Calculated properties

According to r²SCAN-D4//ωB97X-D3(BJ), the gas-phase dissociative ionization e⁻ + SiMe2(NH2) → SiMe(NH2) + CH3⁺ + 2 e⁻ (remark: not checked against measurements) has a thermochemical threshold at 0 K of 12.32 eV.

At the r²SCAN-D4//ωB97X-D3(BJ) level, the gas-phase dissociative ionization e⁻ + CFBr → CF⁺ + Br + 2 e⁻ shows a thermochemical threshold at 0 K of 12.29 eV.